Calculated properties

At the r2SCAN+rVV10 level, an N atom (in C8H21N2Si; bonded to 2 C and Si) of reacted SiH2(NEt2)2 (split into C8H21N2Si (on Cu and O) and H (on Cu)) on bare Cu2O(111) (coverage 0.81 per nm²) (remark: another termination may be more stable; the surface is metastable, as it has a lower form; includes a rearrangement of the slab; other products may be lower) shows a shortest N–C bond of 1.46 Å, a largest bond length d(N–C) of 1.47 Å, a bond distance R(N–Si) of 1.70 Å and a height relative to the topmost heavy atom of the surface before adsorption of 2.6 Å.

According to r2SCAN+rVV10, an N atom (in C16H41HfN4; bonded to 2 C and Hf; one of 3 alike) of reacted Hf(NEt2)4 (turned into C16H41HfN4 (with H from the slab, on O)) on amorphous Al2O3 surface with OH at an areal density of 7.2 nm⁻² (adsorbate coverage of 0.45 per nm²) (remark: one small patch, and a learned potential made the glass; the surface is metastable, as it has a lower form; other products may be lower) has a shortest N–C bond of 1.44 Å, a largest bond length d(N–C) of 1.45 Å, a bond distance R(N–Hf) of 2.06 Å and a height relative to the topmost heavy atom of the surface before adsorption of 2.8 Å.